First-principles data

- rhombohedral yttrium scandium arsenide Y$_5$Sc$_3$As$_8$ (space group R$\bar{3}$m), neutral arsenic vacancy defect ($\mathrm{Vac_{As}}$) (next to 3 Sc and 3 Y), 32-atom host supercell: DFT (PBEsol) (remark: doubtful) net spin moment of the cell 0.317 μB, largest spin moment on one atom 0.011 μB
- tetragonal Fe-Co-Ni compound Fe$_4$CoNi$_{11}$ (space group P4/mmm), substitutional copper on the iron site ($\mathrm{Cu_{Fe}}$) (site 3 of 3), 12.5% Cu doping: DFT (PBEsol) density of states within about 0.4 eV of the Fermi level 0.855 states/eV per atom, spin polarisation near the Fermi level -56.58 %, net spin moment of the cell 36.97 μB, largest spin moment on one atom 2.869 μB
- rhombohedral LaOSbZn (space group R$\bar{3}$m), neutral zinc vacancy defect ($\mathrm{Vac_{Zn}}$), 32 atoms per supercell, pure elements as reference: SevenNet-0+D3(BJ) (machine-learned potential) formation energy 0.8 eV
- cubic bismuth platinum oxide Bi$_2$Pt$_2$O$_7$ (space group Fd$\bar{3}$m): r2SCAN meta-GGA lattice constant a 10.42 Å; vs lab value: a = 10.36 Å (face-centred cubic)
- monoclinic strontium aluminum oxide SrAl$_4$O$_7$ (space group C2/c), substitutional tantalum on the aluminum site ($\mathrm{Ta_{Al}}$) (site 2 of 2), 1-in-8 replacement: r2SCAN meta-GGA substitution energy 4.3 eV
- orthorhombic bismuth molybdenum oxide Bi$_2$MoO$_6$ (space group Aea2): DFT (PBEsol) formation energy -1.7 eV/atom
- BaPd2SnSb (space group P4/nmm), (100) surface, 9.3 Å film: HSE06 hybrid DFT (remark: doubtful: it includes the strain energy of another functional's geometry) surface energy 0.8 J/m2
- tetragonal lanthanum palladium oxide La$_2$PdO$_2$ (space group I4/mmm): r2SCAN meta-GGA lattice constant a 3.999 Å, lattice constant c 12.92 Å, density 6.689 g/cm³, mean distance to the nearest neighbour 2.578 Å, shortest distance between two atoms 2.360 Å
- tetragonal PSc$_5$Se$_4$ (1 0 0) (space group I4/m), 17.0-Å-thick slab: r2SCAN meta-GGA work function 2.9 eV
- monoclinic BiO$_{12}$Ra$_2$Sb$_3$ (space group C2): PET-MAD-S 1.6 (machine-learned potential) shear modulus (Hill average) 41.88 GPa, Young's modulus (Hill average) 107.1 GPa, highest zone-centre vibration of the computed cell 639.7 cm⁻¹, energy of mixing from RaBi2O6 and RaSb2O6 in the P-31m structure -7.621 meV/atom, Poisson's ratio (Hill average) 0.279, longitudinal speed of sound in a polycrystal 4.510 km/s
- trigonal AsN$_2$U$_2$ (space group P$\bar{3}$m1), neutral uranium vacancy defect ($\mathrm{Vac_{U}}$), 30 atoms per supercell, pure elements as reference: DFT (PBEsol) formation energy 4.8 eV
- Ti5Cu2Al3 (space group P-1), neutral Cu vacancy, 30-atom cell: rev-vdW-DF2 density of states within about 0.4 eV of the Fermi level 0.971 states/eV per atom
- CaY3 (space group P63/mmc), Hf substituting for Ca, 1 in 6: vdW-DF2 density of states within about 0.4 eV of the Fermi level 1.735 states/eV per atom
- hexagonal Nb-V compound NbV$_2$ (space group P6$_3$/mmc), substitutional molybdenum on the vanadium site ($\mathrm{Mo_{V}}$) (6-fold site), 4.17% Mo doping: r2SCAN meta-GGA density of states within about 0.4 eV of the Fermi level 0.932 states/eV per atom
- triclinic AsCuO$_2$ (space group P$\bar{1}$), 2D form, number of layers: 3: sX-LDA ionization energy 5.9 eV
- CaPb3Mo2O10 (space group Pmm2): rev-vdW-DF2 (remark: doubtful: the cell and its end members may not have kept one structure) energy of mixing from Pb2MoO5 and Ca2MoO5 in the I4mm structure 0.148 meV/atom
- orthorhombic magnesium nickel phosphide MgNi$_5$P$_2$ (0 1 0) (space group Immm), 15.9-Å-thick slab: r2SCAN meta-GGA density of states within about 0.2 eV of the Fermi level 0.563 states/eV per atom
- Au4In (space group C2/m), neutral Au vacancy, 30-atom cell, Au-rich: HSE06 hybrid DFT (remark: doubtful: it includes the strain energy of another functional's geometry) formation energy 0.4 eV
- monoclinic ordered In$_{0.875}$Ga$_{0.125}$P$_{0.875}$As$_{0.125}$ (space group Pm), neutral indium vacancy defect ($\mathrm{Vac_{In}}$) (site 6 of 7), 32 atoms per supercell, pure elements as reference: MS-PBEl (remark: doubtful: it includes the strain energy of another functional's geometry) formation energy 4.2 eV
- NbTl2F4 (space group Fmmm): DFT (PBEsol) density of states within about 0.4 eV of the Fermi level 0.676 states/eV per atom
- hexagonal Hf-Pt-Al compound HfPtAl (10$\bar{1}$0) (space group P$\bar{6}$2m), 6.1-Å-thick slab: r2SCAN+SOC work function 4.0 eV
- monoclinic ordered Ga$_{0.6}$Al$_{0.4}$As$_{0.8}$Sb$_{0.2}$ (space group Cm): PET-OMAD-S (machine-learned potential) (remark: without LO-TO splitting) highest zone-center phonon frequency 352 cm-1
- In3Ga4AlAs8 (space group Amm2), neutral In vacancy (site 2 of 3), 32-atom cell: DFT (PBEsol) mean outward shift of the defect site's first shell of neighbours -0.320 Å, largest shift of a host atom 0.403 Å
- monoclinic B$_3$CV$_2$W$_2$ (space group Cm): DFT (PBEsol) formation energy -0.5 eV/atom